First-principles data

At the PBEsol ΔSCF on r²SCAN geometries level, a defect pair of substitutional boron and substitutional beryllium in cubic diamond (carbon) (charge -1, atom: B with 3 C at 1.53 Å and 1 Be at 2.02 Å, part of the defect) (remark: such values missed their lab check, which had only other elements; one k-point can split like atoms by about 0.3 eV; less sure, as charge may have moved towards the hole) shows a B 1s XPS chemical shift vs. B on the C site (q = -1) of 1.39 eV.
At the r²SCAN ΔSCF on r²SCAN+rVV10 geometries level, a Mo atom (in a molecule with no bond to the surface; bonded to 4 N) of intact adsorbed Mo(NtBu)2(NMe2)2 on α-cristobalite SiO2 (101) with silanol number αOH = 4.9 nm⁻² (single silanols) (adsorption density 0.61 nm⁻²) (remark: its lab check passed, but had no case like this; its calibration, in a metal, may not carry over; less sure for a transition metal in a compound) shows an EB(Mo 3d5/2) (adsorbate-free surface E_vac = 0, calibrated to one experimental line) of 236.04 eV.
According to ωB97M-V//ωB97X-D3(BJ), the gas-phase dissociation Ti(NHtBu)(OMe)3 → Ti(OMe)3 + NHtBu (remark: not checked against measurements) has an energy required to break the bond at T = 0 K of 3.15 eV.
According to rev-vdW-DF2, the reaction OC(O)CHC(O)O* + O* → OC(O)CC(O)O* + OH* on Pt(111) (remark: this method missed its lab check) has an Ea relative to separately adsorbed reactants of 1.53 eV.
At the r²SCAN with HSE06 band edges level, niobium on the zirconium site in monoclinic zirconium oxide (dopant-favourable growth limit, (Δμ_Nb, Δμ_Zr) = (-0.77, -3.63) eV with respect to the elements) (remark: not checked against measurements) shows a defect formation energy of the -3 charge state for EF at the valence band edge of 15.73 eV.
At the optB86b-vdW on r²SCAN geometries level, V migration by the vacancy mechanism in WC in P-6m2 (on W's site, paired with a vacancy of W) (remark: not checked against measurements) shows an impurity–vacancy binding energy (positive if attractive) of 0.13 eV.
At the LAK on r²SCAN geometries level, an O atom (bonded to 4 In; 2.47 Å from the defect) at an O vacancy (charge +2; the missing O was bonded to 3 In and 1 Ga; nearest metals In at 2.1 Å, Ga at 2.2 Å, In at 2.3 Å, In at 2.6 Å and Ga at 3.4 Å) in amorphous ternary oxide containing indium and gallium in a mole ratio of 1 to 1 (remark: such values missed their lab check; a learned potential made the glass) shows a ¹⁷O QCC (C_Q) of 3.18 MHz.
At the LAK on r²SCAN geometries level, an H atom (neighbours Ga at 1.63 Å (which has 4 O), Zn at 1.76 Å (3 O); nearest O at 2.46 and 2.52 Å) at an O vacancy with one H 3.9 Å away (charge -1; as H on metal; the missing O was bonded to 1 Ga and 3 Zn; the metals nearest to the vacant site are Zn at 1.5 Å, Zn at 1.6 Å, Zn at 1.8 Å, Zn at 2.0 Å and Zn at 3.3 Å) in amorphous ternary oxide containing gallium and zinc in a mole ratio of 1 to 2 (remark: such values missed their lab check, which had only other elements; a learned potential made the glass; metals trap two of the electrons, and in HSE06 such forms are almost never as stable as charge +1) shows a ²H C_Q of 0.092 MHz and an asymmetry ηQ of the quadrupole coupling tensor of 0.05.
According to HISS, an H-containing Si vacancy near the interface of Si3N4 on (001) Si (3.8 angstroms inside the silicon from interface 1) (remark: one site in one model; a broken-symmetry spin state; the same calculation in HSE06 missed its lab check) has an ε(0/-1) − E_VBM, Si of 1.05 eV.
At the HSE06 (relaxed in HSE06) level, O interstitial in 1:4:1 (In:Ga:Zn) amorphous In-Ga-Zn oxide (site hosting a peroxo group at defect charge 0, one O having Ga and In neighbors at 1.94 and 2.22 Å respectively, its partner two Ga at 1.93 and 2.27 Å) (remark: a learned potential made the glass; not checked against measurements, and a related check on crystals missed; one site in one model; a lower form of another sort isn't counted) shows a (0/-1) CTL below the CBM of 1.41 eV, a (-1/-2) CTL below the CBM of 1.98 eV, a (0/-1) CTL above the VBM of 1.71 eV and a (-1/-2) CTL above the VBM of 1.14 eV.
According to r²SCAN, Fe dopant on the Si sublattice at the C-core Lomer dislocation (pure edge) in cubic carborundum in F-43m (Burgers vector 1/2⟨110⟩, line along ⟨110⟩, glide plane (001), core structure: 5/7 ring, one defect per 12.3 Å of line) (remark: this method missed its lab check in Si; the crystal between the cell's cores is strongly sheared) has a binding energy to the dislocation (positive = attractive) at a Fermi level 0.34 eV above the VBM of 1.08 eV and a binding energy to the dislocation (positive = attractive) at a Fermi level 1.66 eV above the VBM of 1.41 eV.
According to DD-PBE0 on HSE06 geometries, Sc on Mg's site next to a vacancy of O in MgO in Fm-3m (charge 0, spin 1/2, about C2v symmetry, nucleus: Mg with 5 O at 2.07 to 2.13 Å, 2.94 Å from the atom with the most spin, mean of 2 alike) (remark: the isotropic part lacks core polarization) has a ²⁵Mg isotropic hyperfine coupling constant of 2.36 MHz and an anisotropic ²⁵Mg hyperfine coupling constant b (A∥ = a + 2b) of 0.23 MHz.
At the PBE0-D4//rev-vdW-DF2 level, solid Hf(C11H20N3)(iPr-guan)(NMe2)2 (C11H20N3 has SMILES CC(C)(C)n1ccn(C(C)(C)C)c1=[N-]) (molecular crystal in P212121, 4 formula units in the primitive cell, hypothetical structure modelled on the Ti analogue) (remark: the same calculation in rev-vdW-DF2 missed its lab check on differences between like compounds) shows a ΔE_sub (static, no vibrations) of 118.8 kJ/mol, an approximate solid-to-gas enthalpy change at 298 K (static energy change − 2RT) of 113.8 kJ/mol and a D4 contribution to ΔE_sub (static) of 141.8 kJ/mol.
According to HISS, a regular Al-Sn bond near the interface of amorphous Al2O3 on SnO(001) (0.7 Å into the SnO from interface 1, total charge 0, reaction: Al-Sn + HF → Al-F + H-Sn) (remark: one path at one site in one model; may include a change elsewhere in the stack; not checked against measurements) has an initial-state energy on the reaction path, measured from the bare neutral site and isolated HF of -0.19 eV.
According to r²SCAN, a single He atom inserted into amorphous Ta36Si14N50 (in one cell, at the most stable site, with nearby atoms N 2.31, Ta 2.34, N 2.35, N 2.44, N 2.45, Ta 2.73 Å away, without zero-point energy) (remark: not checked against measurements; the glass itself settled at a site, which makes this unsure; a most stable site has a host atom moved to another place, and a lower one may have been missed; a learned potential made the glass) has an E_sol at the most favorable site per atom, from gaseous He of 0.82 eV.
According to LAK on r²SCAN geometries, an O atom (bonded to 2 Ga and 1 Zn; to 1 In, 2 Ga and 1 Zn without the defect; 2.75 Å from the defect) at an O vacancy holding one H (charge -1; as H on metal; the missing O was bonded to 1 In, 1 Ga and 1 Zn; nearest metals Zn at 1.7 Å, In at 1.9 Å, Ga at 2.3 Å, Ga at 2.6 Å and Ga at 3.1 Å) in amorphous InGaZnO4 (a-InGaZnO4) (remark: such values missed their lab check; a learned potential made the glass; it may ionize in a larger cell; metals trap two of the electrons, and in HSE06 such forms are almost never as stable as charge +1) has a ¹⁷O QCC (C_Q) of -3.55 MHz.
According to r²SCAN with a full core hole, the O atom (of those within 4 Å) whose 1s level changes most at an O vacancy (charge +2) in amorphous ternary oxide containing gallium and zinc in a mole ratio of 1 to 1 (remark: such values missed their lab check; a learned potential made the glass; most sites include a lasting rearrangement of the glass) has a standard deviation (1σ) of the O K-edge absorption centroid shift over 36 sites of 0.26 eV, a defect-induced shift of the O K-edge XANES centroid for the same atom (mean of the 12 sites with 2 Ga + 1 Zn coordination) of 0.04 eV, a defect-induced shift of the O K-edge XANES centroid for the same atom (mean of the 3 sites with 2 Ga + 2 Zn coordination) of -0.16 eV, a shift of the O K-edge absorption centroid relative to the same atom without the defect, mean over the 5 sites bonded to 3 Ga of -0.20 eV, a defect-induced shift of the O K-edge XANES centroid for the same atom (mean of the 5 sites with 3 Ga + 1 Zn coordination) of -0.13 eV and a defect-induced shift of the O K-edge XANES centroid for the same atom (mean of the 7 sites with 1 Ga + 2 Zn coordination) of 0.04 eV.
At the rev-vdW-DF2 level, the reaction HBr* → Br* + H* on Sc/Si-terminated ScSi(010) (axes c < a < b) (remark: this method missed its lab check; the saddle is mainly another motion than the bond's breaking) shows an activation energy from the adsorbed reactant of 0.03 eV and a transition-state energy relative to the gas-phase reactant of -0.44 eV.
According to BEEF-vdW on rescaled rev-vdW-DF2 geometries, Sn substituting for one Si atom at a depth of 0.4 Å in Si-terminated ZrSi2(021) (lattice parameters c < a < b) (remark: the same calculation in rev-vdW-DF2 missed its lab check on pure metals) has a ΔE_sub for host + α-Sn(s) → Sn-substituted host + Si(s) of -0.40 eV.
At the harmonic transition-state theory on optB88-vdW//rev-vdW-DF2 level, the reaction AlCpCl* → AlCl* + (Cp)* on Al-terminated D023-ZrAl3(110) (remark: the same calculation in rev-vdW-DF2 missed its lab check on barriers) shows a log10 k_fwd (s⁻¹) at 200 °C of 9.1, a log10 k_fwd (s⁻¹) at 300 °C of 9.7, a log10 k_fwd (s⁻¹) at 400 °C of 10.1 and a log10 of the reverse rate coefficient in s⁻¹ per surface site at 300 °C, for unit coverages of the reacting species of 11.3.
According to r²SCAN+rVV10, Si(100)-p(2×2) + 5.1 HCl/nm², adsorbed on the bare buckled-dimer surface (1.18 nm² surface cell) (remark: a rebuilt layer, which a real surface needn't reach; this method missed its lab check on level shifts) has a shift of the vacuum level from the unmodified surface, relative to the potential deep in the slab of 0.33 eV.
At the HSE06//r²SCAN+rVV10 level, the removal of one surface atom as SnBr4(g) on initially bare (110) surface of rutile SnO2 after exchanging 3.1 oxygen atoms per square nanometer for 2 bromine atoms apiece (1.29 nm² surface cell) (remark: not checked against measurements; an upper bound; sensitive to the slab's thickness) shows a ΔE_rem (minimum over sites found, any ligands supplied by the surface) of 2.55 eV.
According to ωB97X-D3(BJ), gaseous VCl3(NEt2) (name: trichloro(diethylamido)vanadium) has a shortest central atom–ligand distance d(V–Cl) of 2.156 Å, a maximum centre-to-ligand V–Cl distance of 2.168 Å, a R_V–N of 1.766 Å, a smallest angle subtended at vanadium by two bonded chlorine atoms of 110 degrees, a largest Cl–V–Cl bond angle of 116 degrees and a smallest Cl–V–N bond angle of 104 degrees.
At the PBEsol ΔSCF on r²SCAN+rVV10 geometries level, a C atom (bonded to 3 H and C) of intact adsorbed EtCOOH on (2×2) phase of fcc-site O on Ir(111) at 1/4 ML coverage (adsorption density 0.98 nm⁻²) (remark: its lab check passed, but had no case like this; at best metastable, as a reacted form is lower; the hole is probably overscreened in this small cell) shows a C 1s binding energy (referenced to the Fermi level, calibrated to one measured line) of 284.76 eV.